α-TeVO4, under uniaxial strain of +3% in the [100] direction
functional: PET-OMat-S (machine-learned potential)
strain energy: 2.953 meV per atom
uniaxial stress σ (positive in tension): 2.368 GPa